Simulation summary

Mg₂ZrRh₂ (space group I4/mmm) by r2SCAN -> bulk elastic modulus 94 GPa
CsPd₂P₄ (space group I4/mmm) by r2SCAN -> atomic volume 20.6 Å^3/atom
CaSn₃O₇ (space group P1̄) by r2SCAN -> E_form -2.06 eV per atom
CsSc₁₇Hf₅Se₂₄S₁₂ (space group P1) by r²SCAN+rVV10 -> mass per unit volume 4.82 g cm⁻³, ΔE vs. competing phases 29 meV atom⁻¹, cohesive energy 5.44 eV per atom
Ca2Sc2O5 (space group R-3m) by r²SCAN+rVV10 -> bulk elastic modulus 107 GPa
L12 Cu3Au (space group Pm-3m), (111) surface by the study of adsorption in HSE06+D4 (starting from r²SCAN's structures) -> adsorption energy of oxygen from HSE06 with the D4 dispersion correction 1.27 eV, ΔE_ads(OH) at the HSE06-D4 level 0.08 eV, oxygen adsorption energy minus OH adsorption energy from HSE06 with the D4 dispersion correction 1.19 eV
Li₃Ni₂SbO₆ (space group Fddd) by r²SCAN+U -> mass per unit volume 5.27 g cm⁻³, ΔE vs. competing phases -29 meV atom⁻¹
Cs3RbLi3Te3 (space group P4/nmm) by r²SCAN+rVV10 -> E_form -1.13 eV per atom
Al3CrVSiO12 (space group P-1) by r2SCAN -> atomic volume 11.4 Å^3/atom
Nd₂TbTaN₄ (space group C2/c) by PBEsol -> modulus of rigidity 122 GPa, Young's modulus (Y) 300 GPa
Hf5Pd3 (space group P4/mmm), (110) surface by r2SCAN -> surface energy per unit area 1.85 J/m^2
Li2Ni2B (space group Pbam) by r2SCAN -> elongation of the Wulff shape 1.03, equilibrium crystal shape (ECS) flatness 1.85, percentage area of the main crystallographic form in the equilibrium habit 41 %, weighted surface energy of the Wulff shape 1.40 J/m^2, formation energy of a 5 nm nanoparticle -0.076 eV per atom, sphericity Ψ of the equilibrium particle shape 0.88